Simulation summary

According to ωB97X-D3(BJ), the reactant complex of the gas-phase protolysis Co(acac)2 + CH3OH → Co(CH3O)(acac) + Hacac (quartet; Hacac: acetylacetone (enol), acac: acetylacetonate) has a H-O distance (bond that the reaction forms) of 1.97 Å and a H-O Mayer bond order (bond that the reaction forms) of 0.04.
At the r²SCAN on HSE06 geometries level, the Ca(Al)–Li(Al) center in 2H-aluminium nitride (charge -2, spin 1/2, about Cs symmetry, nucleus: Al with 4 N at 1.83 to 1.90 Å, 1.83 Å from the atom with the most spin, mean of 2 alike) (remark: the isotropic part lacks core polarization) shows an isotropic ²⁷Al hyperfine coupling a of -30.5 MHz and an axial ²⁷Al hyperfine coupling b (A∥ = a + 2b) of 0.61 MHz.
According to DD-PBE0 on HSE06 geometries, the F(O)–V(O) center in zircon-type hafnium(IV) silicate (charge -2, spin 1/2, about Cs symmetry, nucleus: Hf with 7 O at 2.20 to 2.72 Å and 1 Si at 2.51 Å, with the most spin) has a net spin on the atom (in its Voronoi cell) of 0.449 electrons.
According to r²SCAN, Re on Al's site in α-Al2O3 (space group R-3c) (charge -2) (remark: such values missed their lab check) has an initial-state O 1s binding-energy shift from the perfect crystal (mean over 3 atoms 2.2 Å from the defect's centre, the lower in value of 2 sorts there) of -1.44 eV, an initial-state O 1s binding-energy shift from the perfect crystal (mean over 3 atoms 2.2 Å from the defect's centre, the higher in value of 2 sorts there) of -1.21 eV and an initial-state O 1s binding-energy shift from the perfect crystal (mean over 3 atoms 3.3 Å from the defect's centre) of -0.75 eV.
According to HSE06, the point defect Os(Zr) in m-zirconium(IV) oxide (charge +2, spin 1, about C1 symmetry, nucleus: Os with 7 O at 1.88 to 2.10 Å, part of the defect and with the most spin) (remark: transition-metal guests' couplings missed their lab check; the orbital term is left out, and may be large; the isotropic part lacks core polarization; in a test radical the isotropic part was over 25% off the all-electron value) has an axial ¹⁸⁹Os hyperfine coupling b (A∥ = a + 2b) of 23.2 MHz.
According to rev-vdW-DF2, the transition state of hydrogen in-diffusion at the (100) surface of molybdenum (1.3 H atoms per nm², between the lowest-energy site up to 2.15 Å below the surface and the lowest-energy site 2.15–4.3 Å below it) has a largest displacement of a host atom of 0.35 Å and a strain energy of the host lattice of 0.33 eV.
At the HSE06 level, O_i point defect near the interface of a-Al2O3 on a-SiO2 (d = 4.7 Å from interface 1 into a-Al2O3, first shell: 2 Al / 1 O (charge +1), 3 Al (charge -2)) (remark: one site in one model) shows a net spin moment (charge state 0) of 0.00 μB, a length of the O atom's shortest bond, to O (charge state 0) of 1.423 Å and an intrinsic atomic orbital (IAO) charge of the O atom (charge state 0) of -0.43 e.
At the r²SCAN level, an In atom (bonded to 6 O at 2.10 to 2.28 Å) in amorphous In-Ga-Zn oxide (In:Ga:Zn = 3:1:1) (defect-free, quenched sample 5) (remark: such values missed their lab check, which had only other elements; a learned potential made the glass) shows a quadrupole coupling C_Q of ¹¹⁵In of 158 MHz and a field-gradient asymmetry η of 0.84.